Computed values

Q: What does DFT (PBEsol) give for a pseudomorphic Ru film on Rh(110) (remark: the same calculation in r2SCAN+rVV10 missed its lab check on wetting)?
A: The formation energy per atom of monolayer 1 relative to the unstrained bulk metal (negative = wetting) is 0.43 eV, the energy cost per atom of growing monolayer 2 from strain-free bulk metal is 0.03 eV, the energy cost per atom of growing monolayer 3 from strain-free bulk metal is 0.09 eV, the change in surface free energy from the first ML at 0 K, with the metal chemical potential set to the bulk metal is 0.69 J m-2, the E_b per atom at 1 ML vs. free atoms (positive = bound) is 7.33 eV and the E_buried − E_overlayer per film atom, for the first monolayer under the top substrate layer is -0.36 eV.

Task: estimate the r2SCAN+rVV10 result for a pseudomorphic Pt film on Au(111) (remark: this method missed its lab check on wetting).
Answer: formation energy per atom of monolayer 1 relative to the unstrained bulk metal (negative = wetting) 0.46 eV, energy cost per atom of growing monolayer 2 from strain-free bulk metal 0.24 eV, energy cost per atom of growing monolayer 3 from strain-free bulk metal 0.00 eV, change in surface free energy from the first ML at 0 K, with the metal chemical potential set to the bulk metal 1.02 J m-2, E_b per atom at 1 ML vs. free atoms (positive = bound) 5.65 eV and E_buried − E_overlayer per film atom, for the first monolayer under the top substrate layer -0.31 eV

Q: What does rev-vdW-DF2 give for pseudomorphic W on TiN(111), with a full layer of O in the places of the next N (remark: the same calculation in r2SCAN+rVV10 missed its lab check on wetting; an idealized termination)?
A: The formation energy per atom of monolayer 1 relative to the unstrained bulk metal (negative = wetting) is 2.39 eV, the energy cost per atom of growing monolayer 2 from strain-free bulk metal is -0.01 eV, the energy cost per atom of growing monolayer 3 from strain-free bulk metal is 0.64 eV, the change in surface free energy from the first ML at 0 K, with the metal chemical potential set to the bulk metal is 4.96 J m-2 and the E_b per atom at 1 ML vs. free atoms (positive = bound) is 6.34 eV.

Q: What does RPBE give for pseudomorphic Ir on Au(100) (remark: the same calculation in r2SCAN+rVV10 missed its lab check on wetting)?
A: The formation energy per atom of monolayer 1 relative to the unstrained bulk metal (negative = wetting) is 2.00 eV, the energy cost per atom of growing monolayer 2 from strain-free bulk metal is -0.34 eV, the energy cost per atom of growing monolayer 3 from strain-free bulk metal is 0.34 eV, the change in surface free energy from the first ML at 0 K, with the metal chemical potential set to the bulk metal is 3.64 J m-2, the E_b per atom at 1 ML vs. free atoms (positive = bound) is 4.53 eV and the E_buried − E_overlayer per film atom, for the first monolayer under the top substrate layer is -0.77 eV.

Task: estimate the RPBE result for a pseudomorphic Ni film on V(100) (remark: the same calculation in r2SCAN+rVV10 missed its lab check on wetting; the slab's magnetism may be an artefact).
Answer: formation energy per atom of monolayer 1 relative to the unstrained bulk metal (negative = wetting) -0.53 eV, energy cost per atom of growing monolayer 2 from strain-free bulk metal 0.04 eV, energy cost per atom of growing monolayer 3 from strain-free bulk metal 0.16 eV, change in surface free energy from the first ML at 0 K, with the metal chemical potential set to the bulk metal -0.93 J m-2, E_b per atom at 1 ML vs. free atoms (positive = bound) 4.66 eV and E_buried − E_overlayer per film atom, for the first monolayer under the top substrate layer 0.50 eV

Task: estimate the r2SCAN+rVV10 result for a pseudomorphic Au film on Mg(0001) (remark: this method missed its lab check on wetting).
Answer: formation energy per atom of monolayer 1 relative to the unstrained bulk metal (negative = wetting) -0.12 eV, energy cost per atom of growing monolayer 2 from strain-free bulk metal 0.24 eV, energy cost per atom of growing monolayer 3 from strain-free bulk metal 0.14 eV, change in surface free energy from the first ML at 0 K, with the metal chemical potential set to the bulk metal -0.22 J m-2, E_b per atom at 1 ML vs. free atoms (positive = bound) 3.94 eV and E_buried − E_overlayer per film atom, for the first monolayer under the top substrate layer -0.53 eV

Q: What does rev-vdW-DF2 give for a pseudomorphic Al film on Mo(110) (remark: the same calculation in r2SCAN+rVV10 missed its lab check on wetting)?
A: The formation energy per atom of monolayer 1 relative to the unstrained bulk metal (negative = wetting) is -0.82 eV, the energy cost per atom of growing monolayer 2 from strain-free bulk metal is -0.16 eV, the change in surface free energy from the first ML at 0 K, with the metal chemical potential set to the bulk metal is -1.88 J m-2, the E_b per atom at 1 ML vs. free atoms (positive = bound) is 4.17 eV and the E_buried − E_overlayer per film atom, for the first monolayer under the top substrate layer is 0.80 eV.

Task: estimate the DFT (PBEsol) result for pseudomorphic Rh on Nb(100) (remark: the same calculation in r2SCAN+rVV10 missed its lab check on wetting).
Answer: formation energy per atom of monolayer 1 relative to the unstrained bulk metal (negative = wetting) -1.16 eV, energy cost per atom of growing monolayer 2 from strain-free bulk metal 0.69 eV, energy cost per atom of growing monolayer 3 from strain-free bulk metal 0.26 eV, change in surface free energy from the first ML at 0 K, with the metal chemical potential set to the bulk metal -1.74 J m-2, E_b per atom at 1 ML vs. free atoms (positive = bound) 7.84 eV and E_buried − E_overlayer per film atom, for the first monolayer under the top substrate layer 0.77 eV

Q: What does RPBE give for a pseudomorphic Ag film on Nb(100) (remark: the same calculation in r2SCAN+rVV10 missed its lab check on wetting)?
A: The formation energy per atom of monolayer 1 relative to the unstrained bulk metal (negative = wetting) is -0.51 eV, the energy cost per atom of growing monolayer 2 from strain-free bulk metal is -0.11 eV, the energy cost per atom of growing monolayer 3 from strain-free bulk metal is 0.05 eV, the change in surface free energy from the first ML at 0 K, with the metal chemical potential set to the bulk metal is -0.74 J m-2, the E_b per atom at 1 ML vs. free atoms (positive = bound) is 2.53 eV and the E_buried − E_overlayer per film atom, for the first monolayer under the top substrate layer is 2.02 eV.

Task: estimate the r2SCAN+rVV10 result for a pseudomorphic Al film on Au(110) (remark: this method missed its lab check on wetting; includes a change of the substrate itself; a form with a torn or sheared substrate is lower).
Answer: formation energy per atom of monolayer 1 relative to the unstrained bulk metal (negative = wetting) -0.80 eV, energy cost per atom of growing monolayer 2 from strain-free bulk metal 0.17 eV, change in surface free energy from the first ML at 0 K, with the metal chemical potential set to the bulk metal -1.08 J m-2, E_b per atom at 1 ML vs. free atoms (positive = bound) 4.54 eV and E_buried − E_overlayer per film atom, for the first monolayer under the top substrate layer -0.07 eV

Task: estimate the r2SCAN+rVV10 result for a pseudomorphic W film on Ag(111) (remark: this method missed its lab check on wetting).
Answer: formation energy per atom of monolayer 1 relative to the unstrained bulk metal (negative = wetting) 2.26 eV, energy cost per atom of growing monolayer 2 from strain-free bulk metal -0.09 eV, energy cost per atom of growing monolayer 3 from strain-free bulk metal 0.48 eV, change in surface free energy from the first ML at 0 K, with the metal chemical potential set to the bulk metal 5.02 J m-2, E_b per atom at 1 ML vs. free atoms (positive = bound) 6.10 eV and E_buried − E_overlayer per film atom, for the first monolayer under the top substrate layer -0.50 eV

Q: What does r2SCAN+rVV10 give for a pseudomorphic Ru film on Re(0001) (remark: this method missed its lab check on wetting)?
A: The formation energy per atom of monolayer 1 relative to the unstrained bulk metal (negative = wetting) is -0.33 eV, the energy cost per atom of growing monolayer 2 from strain-free bulk metal is 0.31 eV, the energy cost per atom of growing monolayer 3 from strain-free bulk metal is 0.01 eV, the change in surface free energy from the first ML at 0 K, with the metal chemical potential set to the bulk metal is -0.80 J m-2, the E_b per atom at 1 ML vs. free atoms (positive = bound) is 7.00 eV and the E_buried − E_overlayer per film atom, for the first monolayer under the top substrate layer is 0.30 eV.

Q: What does rev-vdW-DF2 give for a pseudomorphic Zn overlayer on single-layer WS2 (remark: the same calculation in r2SCAN+rVV10 missed its lab check on wetting; a layer relaxed to another structure in this method)?
A: The formation energy per atom of monolayer 1 relative to the unstrained bulk metal (negative = wetting) is 0.66 eV, the energy cost per atom of growing monolayer 2 from strain-free bulk metal is 0.28 eV, the change in surface free energy from the first ML at 0 K, with the metal chemical potential set to the bulk metal is 1.22 J m-2 and the E_b per atom at 1 ML vs. free atoms (positive = bound) is 0.44 eV.

Task: estimate the DFT (PBEsol) result for a pseudomorphic Ti film on Re(0001) (remark: the same calculation in r2SCAN+rVV10 missed its lab check on wetting).
Answer: formation energy per atom of monolayer 1 relative to the unstrained bulk metal (negative = wetting) -0.34 eV, energy cost per atom of growing monolayer 2 from strain-free bulk metal 0.10 eV, energy cost per atom of growing monolayer 3 from strain-free bulk metal 0.11 eV, change in surface free energy from the first ML at 0 K, with the metal chemical potential set to the bulk metal -0.84 J m-2, E_b per atom at 1 ML vs. free atoms (positive = bound) 6.17 eV and E_buried − E_overlayer per film atom, for the first monolayer under the top substrate layer 0.11 eV

Q: What does RPBE give for a pseudomorphic Mg film on Zr(0001) (remark: the same calculation in r2SCAN+rVV10 missed its lab check on wetting; the slab's magnetism may be an artefact)?
A: The formation energy per atom of monolayer 1 relative to the unstrained bulk metal (negative = wetting) is -0.38 eV, the energy cost per atom of growing monolayer 2 from strain-free bulk metal is -0.09 eV, the energy cost per atom of growing monolayer 3 from strain-free bulk metal is -0.05 eV, the change in surface free energy from the first ML at 0 K, with the metal chemical potential set to the bulk metal is -0.65 J m-2, the E_b per atom at 1 ML vs. free atoms (positive = bound) is 1.71 eV and the E_buried − E_overlayer per film atom, for the first monolayer under the top substrate layer is 0.67 eV.

Q: What does r2SCAN+rVV10 give for a pseudomorphic Pd film on Re(0001) (remark: this method missed its lab check on wetting; this method wrongly makes the bulk metal magnetic)?
A: The formation energy per atom of monolayer 1 relative to the unstrained bulk metal (negative = wetting) is -0.57 eV, the energy cost per atom of growing monolayer 2 from strain-free bulk metal is -0.13 eV, the energy cost per atom of growing monolayer 3 from strain-free bulk metal is 0.11 eV and the change in surface free energy from the first ML at 0 K, with the metal chemical potential set to the bulk metal is -1.39 J m-2.

Task: estimate the r2SCAN+rVV10 result for pseudomorphic Pb on W(100) (remark: this method missed its lab check on wetting; the slab's magnetism may be an artefact).
Answer: formation energy per atom of monolayer 1 relative to the unstrained bulk metal (negative = wetting) -1.46 eV, energy cost per atom of growing monolayer 2 from strain-free bulk metal -0.02 eV, energy cost per atom of growing monolayer 3 from strain-free bulk metal 0.20 eV, change in surface free energy from the first ML at 0 K, with the metal chemical potential set to the bulk metal -2.34 J m-2, E_b per atom at 1 ML vs. free atoms (positive = bound) 4.56 eV and E_buried − E_overlayer per film atom, for the first monolayer under the top substrate layer 4.65 eV

Q: What does rev-vdW-DF2 give for pseudomorphic Ni on Pd(110) (remark: the same calculation in r2SCAN+rVV10 missed its lab check on wetting)?
A: The formation energy per atom of monolayer 1 relative to the unstrained bulk metal (negative = wetting) is 0.19 eV, the energy cost per atom of growing monolayer 2 from strain-free bulk metal is 0.52 eV, the change in surface free energy from the first ML at 0 K, with the metal chemical potential set to the bulk metal is 0.28 J m-2 and the E_buried − E_overlayer per film atom, for the first monolayer under the top substrate layer is 0.04 eV.

Q: What does RPBE give for a pseudomorphic Ru film on Os(0001) (remark: the same calculation in r2SCAN+rVV10 missed its lab check on wetting)?
A: The formation energy per atom of monolayer 1 relative to the unstrained bulk metal (negative = wetting) is -0.16 eV, the energy cost per atom of growing monolayer 2 from strain-free bulk metal is 0.03 eV, the energy cost per atom of growing monolayer 3 from strain-free bulk metal is -0.02 eV, the change in surface free energy from the first ML at 0 K, with the metal chemical potential set to the bulk metal is -0.40 J m-2, the E_b per atom at 1 ML vs. free atoms (positive = bound) is 6.14 eV and the E_buried − E_overlayer per film atom, for the first monolayer under the top substrate layer is 0.16 eV.

Task: estimate the DFT (PBEsol) result for pseudomorphic Os on monolayer h-BN (remark: the same calculation in r2SCAN+rVV10 missed its lab check on wetting).
Answer: formation energy per atom of monolayer 1 relative to the unstrained bulk metal (negative = wetting) 2.64 eV, energy cost per atom of growing monolayer 2 from strain-free bulk metal 0.41 eV, energy cost per atom of growing monolayer 3 from strain-free bulk metal 0.87 eV, change in surface free energy from the first ML at 0 K, with the metal chemical potential set to the bulk metal 7.80 J m-2 and E_b per atom at 1 ML vs. free atoms (positive = bound) 6.82 eV

Q: What does DFT (PBEsol) give for a pseudomorphic Os film on Pd(110) (remark: the same calculation in r2SCAN+rVV10 missed its lab check on wetting)?
A: The formation energy per atom of monolayer 1 relative to the unstrained bulk metal (negative = wetting) is 1.72 eV, the energy cost per atom of growing monolayer 2 from strain-free bulk metal is -0.25 eV, the energy cost per atom of growing monolayer 3 from strain-free bulk metal is 0.31 eV, the change in surface free energy from the first ML at 0 K, with the metal chemical potential set to the bulk metal is 2.60 J m-2, the E_b per atom at 1 ML vs. free atoms (positive = bound) is 7.74 eV and the E_buried − E_overlayer per film atom, for the first monolayer under the top substrate layer is -0.92 eV.

Task: estimate the rev-vdW-DF2 result for a pseudomorphic V film on Ir(100) (remark: the same calculation in r2SCAN+rVV10 missed its lab check on wetting).
Answer: formation energy per atom of monolayer 1 relative to the unstrained bulk metal (negative = wetting) -0.41 eV, change in surface free energy from the first ML at 0 K, with the metal chemical potential set to the bulk metal -0.89 J m-2 and E_buried − E_overlayer per film atom, for the first monolayer under the top substrate layer -1.05 eV

Task: estimate the r2SCAN+rVV10 result for a pseudomorphic Os film on V(100) (remark: this method missed its lab check on wetting; the slab's magnetism may be an artefact).
Answer: formation energy per atom of monolayer 1 relative to the unstrained bulk metal (negative = wetting) -0.37 eV, energy cost per atom of growing monolayer 2 from strain-free bulk metal 1.14 eV, energy cost per atom of growing monolayer 3 from strain-free bulk metal 0.39 eV, change in surface free energy from the first ML at 0 K, with the metal chemical potential set to the bulk metal -0.67 J m-2, E_b per atom at 1 ML vs. free atoms (positive = bound) 8.93 eV and E_buried − E_overlayer per film atom, for the first monolayer under the top substrate layer -0.68 eV

Task: estimate the RPBE result for a pseudomorphic Ag film on Ir(100) (remark: the same calculation in r2SCAN+rVV10 missed its lab check on wetting).
Answer: formation energy per atom of monolayer 1 relative to the unstrained bulk metal (negative = wetting) -0.45 eV, energy cost per atom of growing monolayer 2 from strain-free bulk metal 0.03 eV, energy cost per atom of growing monolayer 3 from strain-free bulk metal 0.07 eV, change in surface free energy from the first ML at 0 K, with the metal chemical potential set to the bulk metal -0.95 J m-2, E_b per atom at 1 ML vs. free atoms (positive = bound) 2.47 eV and E_buried − E_overlayer per film atom, for the first monolayer under the top substrate layer 1.57 eV